DFT results

## NpPb2TeO8 in P21/c
HSE results
theoretical smallest direct gap: 3.22 eV

## Co6MoTa in Pmm2
r²SCAN results
EFG tensor eigenvalue Vzz for Ta: -3.45 ×10²¹ V/m²
Ta quadrupolar asymmetry parameter ηQ: 0.73
magnitude of e²qQ/h at the Ta site: 265 MHz
highest nuclear quadrupole resonance frequency of tantalum: 53.5 MHz
EFG tensor eigenvalue Vzz for Mo: -1.19 ×10²¹ V/m²
Mo quadrupolar asymmetry parameter ηQ: 0.63

## Mn4GeAs3 in Pmm2
r²SCAN results
dNN(Mn–As): 2.57 Å
dNN(Mn–Ge): 2.57 Å

## Rb2KRuOF5 in I4mm
HSE results
theoretical smallest direct gap: 3.31 eV

## Mo5W6V in Immm
r²SCAN results
ΔEf: 0.0 eV atom⁻¹

## C16H14N2O4S in P-1
r2SCAN+rVV10 results
effective mass of holes in the a direction: 3.0 m0
hole effective mass at 21° from the c axis: 46 m0

## LuBaLiSe3 in Cmcm
r2SCAN+rVV10 results
effective hole mass along the crystallographic c axis: 0.40 m0
effective mass of holes in the a direction: 1.0 m0
hole mass along the b-axis: 1.2 m0

## TlSrRhF6 in Imma
HSE results
theoretical band-gap energy: 3.0 eV

## GaMn2N in P63/mmc
r²SCAN results
interband imaginary permittivity ε″ at 0.5 eV: 78
interband imaginary permittivity ε″ at 0.75 eV: 45
interband imaginary permittivity ε″ at 1 eV: 33
interband imaginary permittivity ε″ at 1.25 eV: 30
interband imaginary permittivity ε″ at 1.5 eV: 26
interband imaginary permittivity ε″ at 2 eV: 20

## Sn2CoSc in Cmcm
r²SCAN results
ωp: 3.22 eV
Fermi velocity vF (rms): 4.35 ×10⁵ m/s
ρ0 × λ: 22.2 ×10⁻¹⁶ Ω m²
minimum plasma frequency: 2.64 eV
plasma frequency along the direction where it is highest: 3.54 eV
best-axis ρλ: 19.6 ×10⁻¹⁶ Ω m²

## SrUO8Se2 in P-1
r²SCAN results
elastic stiffness C45: 3.2 GPa
elastic stiffness C46: 5.8 GPa
elastic stiffness C56: 3.7 GPa

## Co6TaHf5 in Immm
r²SCAN results
EFG tensor eigenvalue Vzz for Ta: -1.87 ×10²¹ V/m²
Ta quadrupolar asymmetry parameter ηQ: 0.42
magnitude of e²qQ/h at the Ta site: 143 MHz
highest nuclear quadrupole resonance frequency of tantalum: 30.1 MHz

## tin(IV) pyrophosphate in P21/c
r²SCAN results
energy above the convex hull: 0.0 meV/atom
E_coh per atom: 5.23 eV atom⁻¹
theoretical density: 3.57 g/cm3
formation energy E_f calculated with spin–orbit coupling (SOC): -2.231 eV atom⁻¹

## MnCo3Li4O8 in P-1
r2SCAN+U results
electron effective mass: 2.70 m0

## DyKSiSe4 in P21
HSE results
remark: 4f levels left out
theoretical smallest direct gap: 3.18 eV

## Sc2Ba3O5Se in P4/mmm
r²SCAN results
effective hole mass parallel to the ab plane: 0.80 m0

## Co5Sc12Sb in Immm
r²SCAN results
Fermi-level DOS including spin-orbit effects: 0.57 per eV per atom

## In3SbTe2 in P-3m1
r2SCAN+rVV10 results
ωp: 5.70 eV
Fermi velocity vF (rms): 11.9 ×10⁵ m/s
ρ0 × λ: 18.5 ×10⁻¹⁶ Ω m²

## Co5Ni2Ga in Amm2
r²SCAN results
average volume of cobalt atoms by Bader partitioning: 10.8 Å³
average volume of nickel atoms by Bader partitioning: 11.2 Å³
average volume of gallium atoms by Bader partitioning: 11.2 Å³

## In9Mg3Sr in C2/m
r²SCAN results
average volume of strontium atoms by Bader partitioning: 22.5 Å³
average volume of magnesium atoms by Bader partitioning: 8.0 Å³
average volume of indium atoms by Bader partitioning: 32.1 Å³

## Sn2CuPd9 in P4/mmm
r²SCAN results
modulus of rigidity: 39.8 GPa
Young's modulus E: 111 GPa
Poisson's ratio: 0.39
theoretical density: 11.3 g/cm3
inverse volume compressibility: 169 GPa
Ranganathan–Ostoja-Starzewski anisotropy index: 2.2

## Rh2SbO6 in P42/mnm
r²SCAN results
ωp: 0.81 eV
Fermi velocity vF (rms): 1.31 ×10⁵ m/s
ρ0 × λ: 105 ×10⁻¹⁶ Ω m²
minimum plasma frequency: 0.60 eV
plasma frequency along the direction where it is highest: 0.89 eV
best-axis ρλ: 89.1 ×10⁻¹⁶ Ω m²

## CaAuP in Pnma
r²SCAN results
effective mass of electrons along the crystallographic a axis: 0.16 m0
electron effective mass along c: 0.50 m0
electron effective mass along the b axis: 0.70 m0

## Ga2Se5 in C2/m
GW (G0W0 from r2SCAN) results
theoretical band-gap energy: 2.0 eV